Calculated properties

Compound	Space group	Case	Functional	Result
sinoite (disilicon dinitride oxide)	-	silicon–oxygen divacancy, spin-1/2 center with charge -3 and roughly C1 symmetry	PBEsol on HSE06 geometries	net spin on all the N atoms 0.28 electrons; net spin on all the O atoms 0.03 electrons; net spin on all the Si atoms 0.69 electrons
wurtzite zinc oxide	P6_3mc, no. 186	oxygen-site vacancy paired with a substitutional nitrogen impurity at the oxygen site, charge state +2, total spin 1/2, point group approx. Cs	PBEsol on HSE06 geometries	net spin on all the N atoms 0.45 electrons; net spin on all the O atoms 0.35 electrons; net spin on all the Zn atoms 0.20 electrons
beta-silicon nitride	-	substitutional zinc impurity at the silicon site, charge state -1, total spin 1/2, point group approx. Cs	r2SCAN on HSE06 geometries	net spin on all the N atoms 0.98 electrons; net spin on all the Si atoms 0.01 electrons; net spin on all the Zn atoms 0.01 electrons
C-type yttria	-	substitutional nitrogen impurity at the oxygen site, spin-1/2 center with charge +2 and roughly C1 symmetry	PBEsol on HSE06 geometries	net spin on all the N atoms 0.65 electrons; net spin on all the O atoms 0.31 electrons; net spin on all the Y atoms 0.05 electrons